| Compound | Symmetry | System | Method | Remark | Result |
|---|---|---|---|---|---|
| loss of one H atom from adsorbed CH<sub>3</sub>OH to the Mo(321) surface, leaving CH<sub>2</sub>OH* and H*, at a CO precoverage of 9.0 per nm² | - | 1.11 nm² cell | harmonic transition-state theory on RPBE//rev-vdW-DF2 | the layer has a lower arrangement that the search missed; the search may have missed a lower arrangement of the layer; any barrier to entering the layer is left out | log10 of the reaction probability per collision from the gas (300 °C, if the layer doesn't block it) -17.9 |
| beta-Ga2O3 | C2/m | In on Ga's site next to Mg on Ga's site, charge +1, spin 1, on the Ga site with 6 O at a mean 2.00 Å and the Ga site with 6 O at a mean 2.00 Å, about C1 symmetry, nucleus: Ga with 4 O at 1.81 to 1.92 Å, 1.92 Å from the atom with the most spin | HSE06 | the isotropic part lacks core polarization | isotropic ⁶⁹Ga hyperfine coupling a -39.0 MHz; axial ⁶⁹Ga hyperfine coupling b (A∥ = a + 2b) 1.05 MHz |
| zinc-blende silicon carbide | - | O–O defect pair (O<sub>C</sub>–O<sub>C</sub>), 3C polytype, charge +2, Cs symmetry | PBEsol at r2SCAN's lattice | - | mean distance from O to 3 Si neighbours (for the defect's O with the shorter distance to its nearest Si) 1.814 Å; mean distance from O to 3 Si neighbours (for the defect's O with the longer distance to its nearest Si) 1.868 Å |
| aqueous H<sub>2</sub>O<sub>2</sub> oxidation, with NH<sub>3</sub> participating, of the Ge–Si bond in a cluster mimicking SiGe (Ge(SiH<sub>3</sub>)<sub>3</sub>-SiH<sub>3</sub>) | - | 3 further explicit waters, etchant at 1 mol/L, its parts already together, an alternative to the lowest path found, multistep oxidation | r2SCAN-D4/SMD//B3LYP-D4 | this method missed its lab check; ωB97M-V's barriers for Ge and SiGe are far above those from measured etch rates | Gibbs energy barrier at 25 °C (largest rise from the reactants or any minimum reached first) 57.4 kJ/mol |
| gas-phase proton-transfer reaction WH<sub>3</sub>F<sub>3</sub> + H<sub>2</sub> → WH<sub>4</sub>F<sub>2</sub> + HF | - | - | PBE0-D3(BJ)//ωB97X-D3(BJ) | the same calculation in ωB97M-V missed its lab check on activation energies | activation enthalpy at 298 K (from separated reactants, singlet path) 105.7 kJ/mol |
| bare rutile SnO2(110) | - | C atom (in C5HF6O2; bonded to 3 F and C; one of 2 alike) of reacted hexafluoroacetylacetone (enol) (split into C5HF6O2 (on Sn) and H (on O)), coverage 0.78 per nm² | r2SCAN ΔSCF on r2SCAN+rVV10 geometries | not checked against measurements; other products may be lower | core-level C 1s binding-energy shift (relative to C bonded to 3 F and C in gaseous Hhfac, a mean over 2 such atoms) -0.93 eV; initial-state part of the C 1s shift (relative to C bonded to 3 F and C in gaseous Hhfac, a mean over 2 such atoms) 0.25 eV; final-state (screening) part of the C 1s shift (relative to C bonded to 3 F and C in gaseous Hhfac, a mean over 2 such atoms) -1.18 eV |
| NbAs (niobium arsenide) | I4<sub>1</sub>md, tetragonal | free-standing (001) nanofilm (thickness 2.95 nm), 20 atomic layers, unlike faces with the top one Nb-terminated | PBEsol on rescaled r2SCAN geometries | - | largest atomic magnetic moment 0.77 μB; lowest atomic magnetic moment (negative if opposed to the largest) -0.02 μB; net sum of the atomic magnetic moments (per 20-atom cell) 0.78 μB |
| 2H-molybdenum(IV) sulfide | P6<sub>3</sub>/mmc, hexagonal | P–Re defect pair (P<sub>S</sub>–Re<sub>Mo</sub>), 2H polytype, at the measured lattice, charge 0 | r2SCAN | - | Bader charge of S (mean over 3 atoms 2.5 Å from the defect's centre) -0.57 e; Bader charge of Mo (mean over 2 atoms 2.5 Å from the defect's centre) 1.17 e; Bader charge of S (mean over 4 atoms 3.4 Å from the defect's centre) -0.59 e; Bader charge of Mo (one atom 3.4 Å from the defect's centre) 1.26 e; Bader charge of S (mean over 2 atoms 4.0 Å from the defect's centre) -0.63 e; Bader charge of Mo (mean over 2 atoms 4.1 Å from the defect's centre) 1.25 e |
| ligand-exchange pathway from BBr<sub>3</sub> + AlI<sub>3</sub> to BBr<sub>2</sub>I + AlBrI<sub>2</sub> in the gas phase | - | - | ωB97M-V//ωB97X-D3(BJ) | not checked against measurements | transition-state enthalpy at 298 K (relative to the separated reactants, singlet path, step 2 of 2) -16.6 kJ/mol |
| isolated Nb(ads) at step B (triangular microfacet) of Rh(111) | - | - | transition-state theory on PBEsol | the same calculation in r2SCAN+rVV10 missed its lab check on barriers; the adatom is metastable, as it's lower once it enters or rearranges the surface | rate per path of hopping on the terrace (25 °C) 780000 s⁻¹; rate per path of hopping on the terrace (100 °C) 1.6e+07 s⁻¹; rate per path of hopping on the terrace (250 °C) 5.2e+08 s⁻¹; rate per path of hopping on the terrace (400 °C) 3.5e+09 s⁻¹ |
| the aqueous equilibrium [Ge(H2O)4]²⁺ + C6H5O7³⁻ ⇌ [Ge(C6H5O7)]⁻ + 4 H2O | - | ligand, in any protonation state: citrate | r2SCAN-D4/SMD//B3LYP-D4 with 12 explicit outer waters | the same calculation in ωB97M-V/SMD missed its lab check; the method's mean absolute error on like measurements is 2.9 log units | log10 of the binding constant at 25 °C 17.5 |
| single-layer NbOI<sub>2</sub> sheet with the NbOI<sub>2</sub>-type lattice | - | at -1% biaxial strain, in a form with no polar shift, on the polar form's lattice | HSE06 on r2SCAN+rVV10 geometries | not checked against measurements | energy relative to the polar form 8.78 meV per 8-atom cell |
| amorphous In-Ga-Zn oxide (In:Ga:Zn = 2:3:1) | - | Ga atom (bonded to 4 O; 3.38 Å from the defect) at interstitial H (charge -1; as H on metal; nearest metals Ga at 1.5 Å, Ga at 2.5 Å, Ga at 2.7 Å, In at 2.9 Å and In at 3.2 Å) | r2SCAN | not checked against measurements; a learned potential made the glass; usually not the lowest form at this charge; without the cell's charged background, about 0.2 eV higher per unit of positive charge; with the core hole its sign may differ | initial-state Ga 1s binding-energy shift (relative to its element's mean in the defect-free film) -0.17 eV; initial-state Ga 1s binding-energy shift (relative to the same atom without the defect) -0.09 eV |
| near-interface V_Ge at pseudomorphic Ge on the (001) face of Si | - | 2.2 Å into the Ge from interface 1, at a site bonded to 4 Ge | HISS | one site in one model; the same calculation in HSE06 missed its lab check | effective correlation energy U (charge -1) 0.33 eV |
| Si dangling bond back-bonded to one Ge, one O and one Si near the interface of HfO<sub>2</sub>/SiO<sub>2</sub> on Si<sub>0.5</sub>Ge<sub>0.5</sub>(001) pseudomorphically strained to Si | - | 0.7 Å into the Si0.5Ge0.5 from interface 1, the upper (001) face of Si0.5Ge0.5 against SiO2, total charge 0, reaction: Si• + H2 → Si-H + H | LC-ωPBE | one path at one site in one model; the same calculation in HSE06 missed its lab check | reaction energy from separated reactants to separated products 0.87 eV |
| gaseous Sn(CH3)2I2 | - | - | ωB97X-D3(BJ) | - | dipole moment 3.06 D |
| an N vacancy near the interface of Si3N4 on the polar faces of Al0.25Ga0.75N | - | 5.0 Å into the amorphous Si3N4 from interface 1, the metal face, (0001), of Al0.25Ga0.75N against Si3N4, at a site bonded to 3 Si | HSE06 | one site in one model; shallow levels aren't counted; includes a wider rearrangement of the stack; its rebonding leaves an atom further out short of a bond | stable charge with the Fermi level at the VBM of Al0.25Ga0.75N 3 e; stable charge with the Fermi level at the CBM of Al0.25Ga0.75N -1 e |
| CdTe (F-43m) with Br on 6.25% of the Te sites (9.0×10²⁰ cm⁻³) | - | periodic array of neutral dopants, at the undoped r2SCAN+rVV10 lattice | r2SCAN | not checked against measurements | change from spin-orbit coupling in the Fermi level's depth in the band (undoped host with as many electrons in rigid bands) -0.003 eV |
| intermediate IM2 in the attack of H<sub>3</sub>PO<sub>4</sub> on Ge(OGeH<sub>3</sub>)<sub>2</sub>(OH)-OGeH<sub>3</sub> (a molecular model of GeO<sub>2</sub>) leading to Ge–O cleavage in water | - | 3 further explicit waters, etchant at 1 mol/L, associative path; at this point: adduct | B3LYP-D4/C-PCM | - | Ge-O distance (bond to the leaving group) 1.990 Å |
| MgZn<sub>3</sub>Se<sub>4</sub> | P-43m, cubic | As incorporated on the Zn sublattice (As<sub>Zn</sub>), an ordered alloy | HSE06 | the host's gap may be too narrow | transition level above valence band (+1/0) 1.78 eV; transition level below conduction band (+1/0) 0.86 eV; transition level above valence band (0/-1) 2.30 eV; transition level below conduction band (0/-1) 0.33 eV |
| HF<sub>2</sub>⁻-mediated Sc–O bond cleavage in the Sc(OH)<sub>2</sub>(H<sub>2</sub>O)-OSi(OH)<sub>3</sub> cluster model of scandium silicate in aqueous solution | - | 3 further explicit waters, etchant at 1 mol/L, a path on which the metal first binds the new group | PBE0-D3(BJ)/SMD//B3LYP-D4 | this method missed its lab check; the metal has fewer neighbors than in many solids, so may react far more easily than its film; the metal may hold too few waters; ωB97M-V's barriers on metals are below measured ones; forms with a further bridge, which can be much lower, were left out | Gibbs energy barrier at 25 °C (largest rise from the reactants or any minimum reached first) 38.2 kJ/mol; log10 of the Eyring rate per bond in s⁻¹ (25 °C, 1 mol/L of etchant) 6.1 |
| gas-phase oxidative addition Mo(EtCp)2 + SiH4 → MoH(EtCp)2(SiH3) | - | - | r2SCAN-D4//ωB97X-D3(BJ) | the same calculation in ωB97M-V missed its lab check on activation energies; spin-contaminated | activation enthalpy at 298 K (from separated reactants, singlet path) 36.1 kJ/mol |
| Ti<sub>2</sub>N (dititanium nitride) | P4<sub>2</sub>/mnm, tetragonal | interstitial Rh diffusion | RPBE on r2SCAN geometries | not checked against measurements | migration barrier (along [001]) 0.37 eV; migration barrier (in all three dimensions) 2.03 eV; solution energy at the highest saddle (against bulk Rh) 3.88 eV |
| 1L-HfSe<sub>2</sub> on polar 1L-In<sub>2</sub>Te<sub>3</sub> (α-In<sub>2</sub>Se<sub>3</sub> type) | - | 2×2 on √3×√3 cells, rotated by 30°, the polar layer strained to fit, as the polar layer's dipole switches from away from HfSe2 to toward it | HSE06-D3(BJ) on r2SCAN+rVV10 geometries | not checked against measurements | change in the electrostatic potential step (vacuum above minus below) 2.024 V |